First-principles data

crystal & symmetry & system & method & surface energy per unit area [J m-2] \\
\hline
orthorhombic MoIr$_5$ & Cmmm, #65 & (010)-oriented surface & r2SCAN meta-GGA & 2.84 \\
cubic ScIn$_3$O$_6$ & Ia-3, #206 & (111)-oriented surface & r2SCAN meta-GGA & 1.02 \\
(1 1 0)-oriented Ag16ZnB15Se32 surface & I-4, No. 82 & - & r2SCAN meta-GGA & 0.19 \\
full-Heusler ScAu$_2$Al & - & (111)-oriented surface & r2SCAN+rVV10 & 1.51 \\
Ca13Al14 & C2/m & (110) surface & r2SCAN meta-GGA & 0.82 \\
zinc-blende GaBi & F-43m & (331) surface & RPBE & 0.30 \\
orthorhombic Ni$_2$Ir & Immm, #71 & (001)-oriented surface & r2SCAN meta-GGA & 2.21 \\
tetragonal LaPd$_2$O$_4$ & I4$_1$/a, #88 & (110)-oriented surface & r2SCAN meta-GGA & 1.41 \\
tetragonal KPt$_4$Ga$_4$ & I422, #97 & (210)-oriented surface & r2SCAN meta-GGA & 0.73 \\
orthorhombic Sc$_6$Ni$_5$Ru & Cmmm, #65 & (132)-oriented surface, treated as non-magnetic & r2SCAN meta-GGA & 1.54 \\
beta-platinum dioxide & Pnnm, #58 & (110)-oriented surface & r2SCAN meta-GGA & 1.48 \\
rhombohedral ordered Hg$_{0.5}$Cd$_{0.5}$O & R-3m, #166 & (01-12)-oriented surface & r2SCAN meta-GGA & 0.42 \\
triclinic Mg$_8$Cd$_{15}$ZnS$_{24}$ & P1, #1 & (010)-oriented surface & r2SCAN meta-GGA & 0.45 \\
orthorhombic ordered Ta$_{0.1875}$Nb$_{0.8125}$ & Amm2, #38 & (001)-oriented surface & r2SCAN meta-GGA & 2.29 \\
LaSeS & P21/c & (11-1) surface & r2SCAN meta-GGA & 0.63 \\
orthorhombic Zr$_3$AlO & Cmcm, #63 & (010)-oriented surface & r2SCAN+rVV10 & 1.83 \\